DFT results

| crystal | system | theory | remark | result |
|---|---|---|---|---|
| glassy TiSi2O6 | one N2 molecule, at one cell's bottleneck, in a ring of 3 Ti, 4 Si and 7 O atoms, centred 2.21 Å from the nearest atom of the undisturbed glass, closest contact N to O 2.49 Å, at the transition state | r²SCAN+rVV10 | a learned potential made the glass | harmonic vibrational frequency of the guest's highest mode with the glass atoms frozen 2480 1/cm; 2nd highest harmonic frequency of the guest (host atoms fixed) 300 1/cm; 3rd highest harmonic eigenfrequency of the guest with the glass immobilised 250 1/cm; ω_harm of the guest (4th highest mode, fixed host) 220 1/cm; ω_harm of the guest (5th highest mode, fixed host) 170 1/cm |
| glassy MgSiO3 | one Kr atom, at one cell's bottleneck, in a ring of 4 Mg, 3 Si and 7 O atoms, centred 1.56 Å from the nearest atom of the undisturbed glass, closest contact Kr to O 2.58 Å, at the transition state | r²SCAN+rVV10 | a learned potential made the glass; bonds of the glass change; a lower path may be missing | harmonic vibrational frequency of the guest's highest mode with the glass atoms frozen 220 1/cm; 2nd highest harmonic frequency of the guest (host atoms fixed) 110 1/cm |